GaPd2Ti2Sb (space group Pmn21) was studied in HSE06, where its density equals 7.535 g/cm³ and its mean distance to the nearest neighbour equals 2.560 Å.